Computed values

r²SCAN gives the Mössbauer hyperfine parameters of 189Os in monoclinic KOsOF4 (space group #12) a signed quadrupole coupling constant (QCC) of Os of -24.72 mm/s, a zz component of the Os electric-field-gradient tensor in its principal axis system of -34.7 ×10²¹ V/m² and an osmium electric field gradient (EFG) asymmetry parameter of 0.28.

r²SCAN+rVV10 predicts that the Mössbauer hyperfine parameters of 189Os in hexagonal Fr2OsO3 (space group #194) has a signed quadrupole coupling constant (QCC) of Os of 5.46 mm/s, a zz component of the Os electric-field-gradient tensor in its principal axis system of 7.66 ×10²¹ V/m² and an osmium electric field gradient (EFG) asymmetry parameter of 0.00.

r²SCAN gives the Mössbauer hyperfine parameters of 189Os in tetragonal Sc2OsGa (space group #123) a signed quadrupole coupling constant (QCC) of Os of 13.01 mm/s, a zz component of the Os electric-field-gradient tensor in its principal axis system of 18.3 ×10²¹ V/m² and an osmium electric field gradient (EFG) asymmetry parameter of 0.00.

r²SCAN+rVV10 gives the Mössbauer hyperfine parameters of 121Sb in monoclinic Tl2BiSbTe4 (space group #10) a signed quadrupole coupling constant (QCC) of Sb of 0.36 mm/s, a zz component of the Sb electric-field-gradient tensor in its principal axis system of -0.82 ×10²¹ V/m² and an antimony electric field gradient (EFG) asymmetry parameter of 0.82.